DFT results

Formula  Space group  System  Functional  Remark  Calculated band gap [eV]  experiment
Mg<sub>5</sub>In<sub>6</sub>Al  Immm, #71  -  BEEF-vdW  -  0.00  -
ordered In<sub>0.5</sub>Ga<sub>0.5</sub>S  I4/mcm, #140  -  GW (G0W0 from HSE06)  doubtful  0.83  -
WS<sub>2</sub>O  P6/mmm, #191  -  HSE06 hybrid DFT  -  0.00  -
CdPo(110) surface  F-43m, #216  9.5 Å thick film  N12-SX  -  1.35  -
RbLiCdTe<sub>2</sub>  I-4m2, #119  -  HSE06 hybrid DFT  -  2.26  -
CdAs<sub>2</sub>  Pna2<sub>1</sub>, #33  -  mTASK  -  1.79  CdAs2 (tetragonal, I4122): band gap 1.0 eV
CsYbI<sub>3</sub>(001) surface  Pnma, #62  8.3 Å thick film  HSEsol  4f levels left out  4.72  -
PbS<sub>2</sub>  -  (010)-cut slab, thickness of about 10 Å, with substitution of the outermost Pb by Mn  rMS-RPBEl  -  0.00  -
ordered ZnSe<sub>0.4</sub>Te<sub>0.6</sub>(100) surface  Imm2, #44  8.3 Å thick film  HSE12+SOC  -  2.88  -
LaIn3Bi2  C2/c  (001) surface, 4.6 Å film  HSE06 hybrid DFT  -  0.26  -
Nb<sub>2</sub>Te(110) surface  C2/m, #12  10.2 Å thick film  HSE06 hybrid DFT  -  0.00  -
Ir2Pd3  R-3m  (10-11) surface, 4.7 Å film  r2SCAN meta-GGA  -  0.00  -
TaNb<sub>2</sub>Ge<sub>6</sub>(001) surface  C222, #21  20.2 Å thick film  DFT-LDA  -  0.00  -
Ac<sub>2</sub>SeSH<sub>2</sub>  C2/m, #12  -  r2SCAN meta-GGA  -  2.91  -
LiCaCoH<sub>6</sub>  F-43m, #216  -  DFT-LDA  -  1.79  -
MoCo3Si4  R3  -  r2SCAN meta-GGA  -  0.00  -
InGa<sub>3</sub>N<sub>2</sub>As<sub>2</sub>(11-20) surface  R3m, #160  9.1 Å thick film  DFT (PBEsol)  -  0.19  -
Hf<sub>4</sub>GaGeC<sub>2</sub>(11-20) surface  P-6m2, #187  8.2 Å thick film  HISS  -  0.00  -
HgZn<sub>2</sub>S<sub>3</sub>(11-20) surface  R3m, #160  3.9 Å thick film  HSE06 hybrid DFT  -  3.27  -
Na3LiB4C4  P-6m2  -  HSEsol  -  0.51  -
CaIrGaSn(110) surface  Cmc2<sub>1</sub>, #36  11.8 Å thick film  HSE06 hybrid DFT  -  0.00  -
NiTi  Pnma  -  HSEsol  -  0.00  NiTi (austenite, Pm-3m): band gap 0 eV (metallic, no gap)
FeIrPt6  No. 139  -  PBEsol+DMFT  -  0.00  -
TiMnSb(010) surface  Pnma, #62  7.6 Å thick film  PBEsol+DMFT  -  0.00  -